CaMgSi₂O₆ in the amorphous state, reaction Mg-O + NH3 → Mg-NH2 + H-O of one molecule with one Mg-O bond, at one 1.96 Å bond picked as typical, with the attacked Mg bonded to 4 O, and the leaving O to 1 Si, 1 Mg and 1 Ca at angles of 104° and 127° to the bond, with the molecule beside it, before it reacts by r2SCAN+rVV10 (remark: a learned potential made the glass; other bonds change too) -> Bader charge on the attacked Mg atom 1.68 e, Bader charge of the leaving oxygen -1.61 e, net atomic charge of the molecule's N from Bader analysis -1.28 e, transferred-H Bader charge 0.37 e
MgSiO₃ in the amorphous state, reaction Mg-O + NH3 → Mg-NH2 + H-O of one molecule with one Mg-O bond, reacting Mg–O bond of 1.97 Å, one selected for a low-lying TS, attacked Mg 4-fold coordinated by O, leaving O with 1 Si and 2 Mg neighbours at 91° and 141° to the bond, product state by r2SCAN+rVV10 (remark: a learned potential made the glass; other bonds change too; the attacked bond doesn't fully break) -> Bader charge on the attacked Mg atom 1.67 e, Bader charge of the leaving oxygen -1.50 e, net atomic charge of the molecule's N from Bader analysis -1.59 e, transferred-H Bader charge 0.67 e